- B4 Nb1 in P6₃/mmc, no. 194: GGA-PBEsol bulk modulus 258 GPa
- Au1 Ba2 Br1 O2 in R-3m, no. 166: GGA-PBEsol bulk modulus 46 GPa
- Hf1 Mo2 Se5 Te1 in Cm, no. 8: rVV10 bulk modulus 39 GPa
- Ba4Cd2Bi3As in Cm: MACE-MPA-0 (machine-learned potential) bulk modulus 24 GPa